Computed values

trigonal In9Zr2 (space group P-3), neutral Zr vacancy, calculated in a cell of 33 atoms by r²SCAN → average outward movement of the atoms coordinating the defect site -0.084 Å, maximum host-atom displacement Δr_max 0.105 Å
orthorhombic CuHfInSe4 (space group Imma), neutral Se vacancy (next to 1 Cu, 1 Hf and 2 In), calculated in a cell of 28 atoms by r²SCAN → average outward movement of the atoms coordinating the defect site 0.059 Å, maximum host-atom displacement Δr_max 0.579 Å
CaRu6P4 (space group P-6m2), neutral Ru vacancy (4-fold site), 33-atom cell by r²SCAN → average outward movement of the atoms coordinating the defect site 0.068 Å, maximum host-atom displacement Δr_max 0.152 Å
RbBC4N4 (space group I41/a), neutral Rb vacancy, 40-atom cell by r²SCAN → average outward movement of the atoms coordinating the defect site 0.176 Å, maximum host-atom displacement Δr_max 0.243 Å
monoclinic CuNaPRb (space group P2_1/m), neutral P vacancy, calculated in a cell of 32 atoms by r²SCAN → average outward movement of the atoms coordinating the defect site -0.060 Å, maximum host-atom displacement Δr_max 0.364 Å
Y3Sc3In2N8 (space group P2/m), neutral In vacancy (site 2 of 2), 32-atom cell by r²SCAN → average outward movement of the atoms coordinating the defect site 0.083 Å, maximum host-atom displacement Δr_max 0.102 Å
orthorhombic NbSbZr (space group Pnma), neutral Nb vacancy, calculated in a cell of 24 atoms by r²SCAN → average outward movement of the atoms coordinating the defect site -0.083 Å, maximum host-atom displacement Δr_max 0.150 Å
rhombohedral BiHf2NaO6 (space group R3), neutral O vacancy (2-fold site), calculated in a cell of 40 atoms by HSE → average outward movement of the atoms coordinating the defect site 0.147 Å, maximum host-atom displacement Δr_max 0.542 Å
trigonal Al4As3Ga2N3 (space group P3m1), neutral N vacancy (next to 4 Al), calculated in a cell of 36 atoms by r²SCAN → average outward movement of the atoms coordinating the defect site 0.056 Å, maximum host-atom displacement Δr_max 0.551 Å
CSi7 (space group P-4m2), neutral Si vacancy (site 1 of 4), 32-atom cell by r²SCAN → average outward movement of the atoms coordinating the defect site -0.203 Å, maximum host-atom displacement Δr_max 0.246 Å
trigonal MoSe4Ta2Te2 (space group P3m1), neutral Ta antisite on the Mo site, calculated in a cell of 36 atoms by r2SCAN+rVV10 → average outward movement of the atoms coordinating the defect site 0.059 Å, maximum host-atom displacement Δr_max 0.125 Å
monoclinic Nb2PdS2Se4 (space group C2/m), neutral Se vacancy (next to 2 Nb and 1 Pd), calculated in a cell of 27 atoms by r2SCAN+rVV10 → average outward movement of the atoms coordinating the defect site 0.078 Å, maximum host-atom displacement Δr_max 0.172 Å
trigonal Ag8Cu (space group P-3m1), neutral Cu vacancy, calculated in a cell of 36 atoms by r²SCAN → average outward movement of the atoms coordinating the defect site -0.025 Å, maximum host-atom displacement Δr_max 0.052 Å
Ir2Ni3Cu3Al8 (space group P4mm), neutral Cu vacancy (next to 8 Al, 5 Cu and 1 Ni), 32-atom cell by r²SCAN (remark: doubtful: the result may have an error that comes from the set-up or the analysis) → average outward movement of the atoms coordinating the defect site -0.039 Å
tetragonal AgMg2Ni (space group P4/mmm), neutral Ni vacancy, calculated in a cell of 32 atoms by r²SCAN → average outward movement of the atoms coordinating the defect site -0.024 Å, maximum host-atom displacement Δr_max 0.079 Å
tetragonal GaNi2Pt (space group I-4m2), neutral Ga antisite on the Pt site, calculated in a cell of 32 atoms by r²SCAN → average outward movement of the atoms coordinating the defect site -0.043 Å, maximum host-atom displacement Δr_max 0.180 Å